Formula  Space group  Case  Functional  Remark  Result
SrNiSi  P2_13  (001) surface, thickness t = 9.4 Å  LDA  -  density of states within about 0.2 eV of the Fermi energy 0.634 states/eV per atom
α-PbO2-type SnO2  Pbcn  tungsten replacing tin (W_Sn), 1 out of 8  mBEEF  doubtful: differences from other cells or methods may come from unequal k-meshes, smearings or other settings  maximum local spin moment 1.416 μ_B